Computed values

HfZrV2Si2Ge2 (Pmm2), 1 + 1 superlattice
functional: MS2
remark: doubtful: it includes the strain energy of another functional's geometry
heat of formation: -0.3 eV atom⁻¹